Pca2_1 ZrO$_{2}$ (101) slab in vacuum (8 cation layers), polar axis c, with 1 × (NH2⁻ added on the positive face and H⁺ added on the negative face) per 37 Å² cell
functional: r2SCAN+rVV10
remark: not checked against measurements; the bare film is only metastable
energy of reaction of the pristine film with NH$_{3}$, per charge pair formed on its faces (negative if exothermic): -2.736 eV